DFT results

orthorhombic NaFeF3 in Cmcm by r2SCAN+U → maximum phonon frequency 515 cm^-1, highest longitudinal-optic mode frequency at the Brillouin zone centre 515 cm^-1, average phonon wavenumber 238 cm^-1, θD (from mean phonon frequency) 456 K, width of the widest forbidden frequency range between phonon bands 0 cm^-1, zero-point energy 44.2 meV per atom
hexagonal La3BeScS7 in P6_3 by r²SCAN → maximum phonon frequency 521 cm^-1, highest longitudinal-optic mode frequency at the Brillouin zone centre 518 cm^-1, average phonon wavenumber 214 cm^-1, θD (from mean phonon frequency) 410 K, width of the widest forbidden frequency range between phonon bands 78 cm^-1, zero-point energy 39.7 meV per atom
rhombohedral Ag6SbAsS6 in R3 by r²SCAN → maximum phonon frequency 360 cm^-1, highest longitudinal-optic mode frequency at the Brillouin zone centre 360 cm^-1, average phonon wavenumber 149 cm^-1, θD (from mean phonon frequency) 286 K, width of the widest forbidden frequency range between phonon bands 42 cm^-1, zero-point energy 27.7 meV per atom
orthorhombic LiIn(CN2)2 in Pbcn by r²SCAN → maximum phonon frequency 2259 cm^-1, average phonon wavenumber 556 cm^-1, θD (from mean phonon frequency) 1066 K, width of the widest forbidden frequency range between phonon bands 690 cm^-1, zero-point energy 103.4 meV per atom, constant-volume specific heat capacity at 298 K 0.662 J/g·K
trigonal BiTiSbO6 in P312 by r²SCAN → maximum phonon frequency 706 cm^-1, highest longitudinal-optic mode frequency at the Brillouin zone centre 706 cm^-1, average phonon wavenumber 353 cm^-1, θD (from mean phonon frequency) 678 K, width of the widest forbidden frequency range between phonon bands 0 cm^-1, zero-point energy 65.7 meV per atom
rhombohedral K3Cu(CN)4 in R3c by r²SCAN → maximum phonon frequency 2145 cm^-1, average phonon wavenumber 415 cm^-1, θD (from mean phonon frequency) 796 K, width of the widest forbidden frequency range between phonon bands 1698 cm^-1, zero-point energy 77.2 meV per atom, constant-volume specific heat capacity at 298 K 0.845 J/g·K
BaAl(BO3)F2 in P63/m by r²SCAN → maximum phonon frequency 1383 cm^-1, highest longitudinal-optic mode frequency at the Brillouin zone centre 1383 cm^-1, average phonon wavenumber 453 cm^-1, θD (from mean phonon frequency) 869 K, width of the widest forbidden frequency range between phonon bands 270 cm^-1, zero-point energy 84.2 meV per atom
orthorhombic PbHfS3 in Pnma by r2SCAN+rVV10 → maximum phonon frequency 341 cm^-1, average phonon wavenumber 179 cm^-1, θD (from mean phonon frequency) 344 K, width of the widest forbidden frequency range between phonon bands 13 cm^-1, zero-point energy 33.3 meV per atom, constant-volume specific heat capacity at 298 K 0.239 J/g·K
triclinic ZnCo(PO4)(OH) in P-1 by r2SCAN+U → maximum phonon frequency 3623 cm^-1, highest longitudinal-optic mode frequency at the Brillouin zone centre 3623 cm^-1, average phonon wavenumber 580 cm^-1, θD (from mean phonon frequency) 1113 K, width of the widest forbidden frequency range between phonon bands 2433 cm^-1, zero-point energy 107.9 meV per atom
Ba2Mg2P3 in C2/m by r2SCAN+rVV10 → maximum phonon frequency 397 cm^-1, average phonon wavenumber 189 cm^-1, θD (from mean phonon frequency) 363 K, width of the widest forbidden frequency range between phonon bands 16 cm^-1, zero-point energy 35.1 meV per atom, constant-volume specific heat capacity at 298 K 0.386 J/g·K
orthorhombic GeSbSe in Pnna by r2SCAN+rVV10 → maximum phonon frequency 304 cm^-1, average phonon wavenumber 145 cm^-1, θD (from mean phonon frequency) 278 K, width of the widest forbidden frequency range between phonon bands 28 cm^-1, zero-point energy 27.0 meV per atom, constant-volume specific heat capacity at 298 K 0.260 J/g·K
monoclinic AgZn2GaSe4 in Pm by r²SCAN (remark: may be too low, without LO-TO splitting) → maximum phonon frequency 289 cm^-1
trigonal Ba3Hf2ZrO9 in P-3m1 by r²SCAN → maximum phonon frequency 810 cm^-1, average phonon wavenumber 280 cm^-1, θD (from mean phonon frequency) 538 K, width of the widest forbidden frequency range between phonon bands 115 cm^-1, zero-point energy 52.1 meV per atom, constant-volume specific heat capacity at 298 K 0.311 J/g·K
MnTiTeO6 in P-31c by r2SCAN+U → maximum phonon frequency 721 cm^-1, highest longitudinal-optic mode frequency at the Brillouin zone centre 721 cm^-1, average phonon wavenumber 388 cm^-1, θD (from mean phonon frequency) 744 K, width of the widest forbidden frequency range between phonon bands 26 cm^-1, zero-point energy 72.1 meV per atom
CaBi2O6 in P-31m by r²SCAN → maximum phonon frequency 597 cm^-1, highest longitudinal-optic mode frequency at the Brillouin zone centre 595 cm^-1, average phonon wavenumber 326 cm^-1, θD (from mean phonon frequency) 625 K, width of the widest forbidden frequency range between phonon bands 64 cm^-1, zero-point energy 60.5 meV per atom
K2Pd3S4 in Fddd by r²SCAN → maximum phonon frequency 359 cm^-1, average phonon wavenumber 179 cm^-1, θD (from mean phonon frequency) 342 K, width of the widest forbidden frequency range between phonon bands 39 cm^-1, zero-point energy 33.2 meV per atom, constant-volume specific heat capacity at 298 K 0.395 J/g·K